With r²SCAN, we obtain for CsLi6TaO6 in R-3m an electron DOS effective mass of 3.9 m₀, an effective density of states in the conduction band at 300 K of 1.9e+20 per cm³, an energy offset of the second conduction band from the first of 0.24 eV, an effective mass of a hole (m*h) of 2.0 m₀, a mdh* of 2.1 m₀ and an effective density of states in the valence band at 300 K of 7.9e+19 per cm³.
With r2SCAN+rVV10, we obtain for W2Se3S in P-6m2 an electron DOS effective mass of 0.95 m₀, an effective density of states in the conduction band at 300 K of 2.3e+19 per cm³, an energy offset of the second conduction band from the first of 0.95 eV, an effective mass of a hole (m*h) of 0.84 m₀, a mdh* of 0.80 m₀ and an effective density of states in the valence band at 300 K of 1.8e+19 per cm³.
Calculations on Mg₃VO₄ in Pm-3m, #221 with r2SCAN+U yield an electron DOS effective mass of 0.37 m₀, an effective density of states in the conduction band at 300 K of 5.7e+18 per cm³, a spacing of the two lowest conduction bands in the spin channel of the CBM of 1.38 eV, an effective mass of a hole (m*h) of 4.3 m₀, a mdh* of 18 m₀ and an effective density of states in the valence band at 300 K of 2e+21 per cm³.
With r²SCAN, we obtain for MgCd₂O₃ in Cmc2₁, #36 an electron DOS effective mass of 0.24 m₀, an effective density of states in the conduction band at 300 K of 2.9e+18 per cm³, an energy offset of the second conduction band from the first of 4.05 eV, an effective mass of a hole (m*h) of 2.6 m₀, a mdh* of 3.7 m₀ and an effective density of states in the valence band at 300 K of 1.8e+20 per cm³.
Calculations on MgPdCm2O6 in P21/c with r²SCAN yield an electron DOS effective mass of 4.4 m₀, an effective density of states in the conduction band at 300 K of 2.3e+20 per cm³, a spacing of the two lowest conduction bands in the spin channel of the CBM of 0.00 eV, an effective mass of a hole (m*h) of 11 m₀, a mdh* of 16 m₀ and an effective density of states in the valence band at 300 K of 1.7e+21 per cm³.
Calculations on C₈H₈N₂O₃ in P-1, #2 with r2SCAN+rVV10 yield an electron DOS effective mass of 5.7 m₀, an effective density of states in the conduction band at 300 K of 3.4e+20 per cm³, an energy offset of the second conduction band from the first of 0.04 eV, an effective mass of a hole (m*h) of 3.4 m₀, a mdh* of 7.5 m₀ and an effective density of states in the valence band at 300 K of 5.2e+20 per cm³.
With r²SCAN, we obtain for Sr₂CaTi₃O₉ in Fmm2, #42 an electron DOS effective mass of 2.0 m₀, an effective density of states in the conduction band at 300 K of 7e+19 per cm³, an energy offset of the second conduction band from the first of 0.00 eV, an effective mass of a hole (m*h) of 2.0 m₀, a mdh* of 4.8 m₀ and an effective density of states in the valence band at 300 K of 2.6e+20 per cm³.
Calculations on C₉H₂₄Al₂N₂ in P2/c, #13 with r2SCAN+rVV10 yield an electron DOS effective mass of 0.77 m₀, an effective density of states in the conduction band at 300 K of 1.7e+19 per cm³, an energy offset of the second conduction band from the first of 0.47 eV, an effective mass of a hole (m*h) of 16 m₀, a mdh* of 17 m₀ and an effective density of states in the valence band at 300 K of 1.7e+21 per cm³.
With r²SCAN, we obtain for Tl2HfW3O12 in R-3m an electron DOS effective mass of 5.9 m₀, an effective density of states in the conduction band at 300 K of 3.6e+20 per cm³, an energy offset of the second conduction band from the first of 0.00 eV, an effective mass of a hole (m*h) of 2.5 m₀, a mdh* of 8.7 m₀ and an effective density of states in the valence band at 300 K of 6.5e+20 per cm³.
With r²SCAN, we obtain for KCa₂Nb₃O₁₀ in P2₁/m, #11 an electron DOS effective mass of 1.1 m₀, an effective density of states in the conduction band at 300 K of 2.8e+19 per cm³, an energy offset of the second conduction band from the first of 0.17 eV, an effective mass of a hole (m*h) of 3.8 m₀, a mdh* of 5.2 m₀ and an effective density of states in the valence band at 300 K of 2.9e+20 per cm³.
With r2SCAN+rVV10, we obtain for SrGa2Te4 in I4/m an electron DOS effective mass of 0.28 m₀, an effective density of states in the conduction band at 300 K of 3.8e+18 per cm³, an energy offset of the second conduction band from the first of 2.10 eV, an effective mass of a hole (m*h) of 0.42 m₀, a mdh* of 0.61 m₀ and an effective density of states in the valence band at 300 K of 1.2e+19 per cm³.
Calculations on chalcopyrite ZnSnP2 in I-42d with r²SCAN yield an electron DOS effective mass of 0.10 m₀, an effective density of states in the conduction band at 300 K of 8.4e+17 per cm³, an energy offset of the second conduction band from the first of 0.32 eV, an effective mass of a hole (m*h) of 0.41 m₀, a mdh* of 1.3 m₀ and an effective density of states in the valence band at 300 K of 3.8e+19 per cm³.
Calculations on Ce(NH₃)₃Cl₃ in P-1, #2 with r2SCAN+rVV10 yield an electron DOS effective mass of 20 m₀, an effective density of states in the conduction band at 300 K of 2.2e+21 per cm³, a spacing of the two lowest conduction bands in the spin channel of the CBM of 0.00 eV, a spin splitting between the conduction band edges of 0.79 eV, a mdh* of 19 m₀ and an effective density of states in the valence band at 300 K of 2.1e+21 per cm³.
Calculations on BiSbTe₂S in R3m, #160 with r2SCAN+rVV10 yield an electron DOS effective mass of 0.12 m₀, an effective density of states in the conduction band at 300 K of 1.1e+18 per cm³, an energy offset of the second conduction band from the first of 0.56 eV, an effective mass of a hole (m*h) of 0.24 m₀, a mdh* of 0.22 m₀ and an effective density of states in the valence band at 300 K of 2.7e+18 per cm³.
Calculations on Zr2ON2 in Cc with r²SCAN yield an electron DOS effective mass of 5.0 m₀, an effective density of states in the conduction band at 300 K of 2.8e+20 per cm³, an energy offset of the second conduction band from the first of 0.21 eV, an effective mass of a hole (m*h) of 1.9 m₀, a mdh* of 4.5 m₀ and an effective density of states in the valence band at 300 K of 2.4e+20 per cm³.
Calculations on C8H5NO5 in P21/c with r2SCAN+rVV10 yield an electron DOS effective mass of 16 m₀, an effective density of states in the conduction band at 300 K of 1.5e+21 per cm³, an energy offset of the second conduction band from the first of 0.00 eV, an effective mass of a hole (m*h) of 8.2 m₀, a mdh* of 11 m₀ and an effective density of states in the valence band at 300 K of 9.2e+20 per cm³.